- zinc-blende GaP [F-43m], Si migration by the interstitial mechanism, path: the lowest for long-range travel, charge 0: DFT (r2SCAN) (remark: a rival form or path lies close; not checked against measurements) lowest eigenvalue of the saddle-point elastic dipole tensor relative to the orientation-averaged ground state (positive for lattice expansion) -6.6 eV, intermediate principal value of the saddle-point elastic dipole tensor relative to the orientation-averaged ground state (positive = expansive) -2.3 eV, maximum eigenvalue of the elastic dipole difference P_saddle − ⟨Pgs⟩, with ⟨ ⟩ the average over orientations (positive = expansive) -0.6 eV
- fluorite-type cobalt disilicide [No. 225], vacancy-mediated molybdenum diffusion on the cobalt sublattice, path: the lowest for long-range travel: DFT (r2SCAN) (remark: not checked against measurements) lowest eigenvalue of the saddle-point elastic dipole tensor relative to the orientation-averaged ground state (positive for lattice expansion) -0.4 eV, intermediate principal value of the saddle-point elastic dipole tensor relative to the orientation-averaged ground state (positive = expansive) 7.7 eV, maximum eigenvalue of the elastic dipole difference P_saddle − ⟨Pgs⟩, with ⟨ ⟩ the average over orientations (positive = expansive) 14.8 eV
- C54 titanium disilicide, vacancy-mediated germanium diffusion on the titanium sublattice, path: the lowest for long-range travel along one line: DFT (r2SCAN) (remark: a rival form or path lies close; not checked against measurements) lowest eigenvalue of the saddle-point elastic dipole tensor relative to the orientation-averaged ground state (positive for lattice expansion) 6.9 eV, intermediate principal value of the saddle-point elastic dipole tensor relative to the orientation-averaged ground state (positive = expansive) 13.5 eV, maximum eigenvalue of the elastic dipole difference P_saddle − ⟨Pgs⟩, with ⟨ ⟩ the average over orientations (positive = expansive) 18.5 eV
- monoclinic zirconium oxide [No. 14], Zn_i diffusion, path: the lowest for long-range travel within one plane, charge +2: hybrid DFT (HSE06) (remark: a rival form or path lies close; not checked against measurements) lowest eigenvalue of the saddle-point elastic dipole tensor relative to the orientation-averaged ground state (positive for lattice expansion) -4.4 eV, intermediate principal value of the saddle-point elastic dipole tensor relative to the orientation-averaged ground state (positive = expansive) 17.1 eV, maximum eigenvalue of the elastic dipole difference P_saddle − ⟨Pgs⟩, with ⟨ ⟩ the average over orientations (positive = expansive) 21.5 eV
- ordered Hf0.5Zr0.5O2 [No. 7], Ta_i diffusion, an ordered alloy, path: the lowest for long-range travel along one line, charge +2: hybrid DFT (HSE06) (remark: a rival form or path lies close; the supercell may bias an open shell's anisotropy; not checked against measurements) lowest eigenvalue of the saddle-point elastic dipole tensor relative to the orientation-averaged ground state (positive for lattice expansion) -5.7 eV, intermediate principal value of the saddle-point elastic dipole tensor relative to the orientation-averaged ground state (positive = expansive) 2.7 eV, maximum eigenvalue of the elastic dipole difference P_saddle − ⟨Pgs⟩, with ⟨ ⟩ the average over orientations (positive = expansive) 22.7 eV
- MnP-type NiSi [Pnma], Mo migration by the vacancy mechanism, path: the lowest for long-range travel along one line, on Ni's site, paired with a vacancy of Ni: RPBE (remark: a rival form or path lies close; not checked against measurements) lowest eigenvalue of the saddle-point elastic dipole tensor relative to the orientation-averaged ground state (positive for lattice expansion) 3.2 eV, intermediate principal value of the saddle-point elastic dipole tensor relative to the orientation-averaged ground state (positive = expansive) 9.8 eV, maximum eigenvalue of the elastic dipole difference P_saddle − ⟨Pgs⟩, with ⟨ ⟩ the average over orientations (positive = expansive) 14.4 eV
- boron nitride [No. 216], Zn_i diffusion, path: the lowest for long-range travel, charge +2: DFT (PBEsol) (remark: a rival form or path lies close; not checked against measurements) lowest eigenvalue of the saddle-point elastic dipole tensor relative to the orientation-averaged ground state (positive for lattice expansion) -7.6 eV, intermediate principal value of the saddle-point elastic dipole tensor relative to the orientation-averaged ground state (positive = expansive) -0.7 eV, maximum eigenvalue of the elastic dipole difference P_saddle − ⟨Pgs⟩, with ⟨ ⟩ the average over orientations (positive = expansive) 19.7 eV
- wurtzite AlN [P63mc], Cl migration by the interstitial mechanism, path: the lowest for long-range travel, charge +1: DFT (PBEsol) (remark: not checked against measurements) lowest eigenvalue of the saddle-point elastic dipole tensor relative to the orientation-averaged ground state (positive for lattice expansion) -9.3 eV, intermediate principal value of the saddle-point elastic dipole tensor relative to the orientation-averaged ground state (positive = expansive) 4.9 eV, maximum eigenvalue of the elastic dipole difference P_saddle − ⟨Pgs⟩, with ⟨ ⟩ the average over orientations (positive = expansive) 13.3 eV